Simulation summary

When a silicon vacancy near the interface of HfO2/SiO2 on Si0.75Ge0.25(001) coherently strained to Si (interface 4 (SiO2 at the lower (001) face of Si0.75Ge0.25), 7.3 Å into Si0.75Ge0.25, bonded to 1 Ge + 3 Si) is calculated with TASK (remark: one site in one model; shallow levels aren't counted; a nearby site is lower; a lower state of another sort isn't counted; includes a wider rearrangement of the stack), the stable charge with the Fermi level at the VBM of Si0.75Ge0.25 is 0.00 e and the stable charge with the Fermi level at the CBM of Si0.75Ge0.25 is -2 e.

When the reaction Hf-O + H2S → Hf-SH + H-O of one molecule with one Hf-O bond in amorphous HfO2 (lowest found in a search over such bonds) is calculated with r²SCAN+rVV10 (remark: barely checked against measurements; a learned potential made the glass; probably about 0.2 eV too low, to judge by coupled cluster on molecules; the search is unsure in glasses with a metal; the molecule may have easier ways to react; the attacked bond doesn't fully break; a higher saddle may lie on the way), the transition-state energy (relative to the free gas and the empty glass) is 1.21 eV.

We ran r²SCAN-D4//ωB97X-D3(BJ) on the gas-phase dissociative ionization e⁻ + As(iPr)3 → As(iPr)2⁺ + iPr + 2 e⁻ (remark: not checked against measurements) and found that its thermochemical threshold energy at 0 K is 9.34 eV.

We ran r2SCAN on Si on In's site next to interstitial H in CuAu-I ordered InGaAs2 (P-4m2) (In and Ga in alternate (001) planes (the real alloy is mostly random), charge 0, Cs symmetry, local vibrational mode: the 5th highest of 5) and found that its share of the mode's kinetic energy (on the defect's Si) is 0.82, its share of the mode's kinetic energy (on an As 2.43 Å from the defect's Si) is 0.09, its share of the mode's kinetic energy (on an As 2.40 Å from the defect's Si, the higher in share of 2 such) is 0.04, its share of the mode's kinetic energy (on an As 2.40 Å from the defect's Si, the lower in share of 2 such) is 0.04 and its angle of the motion from the c axis (for the defect's Si) is 34 degrees.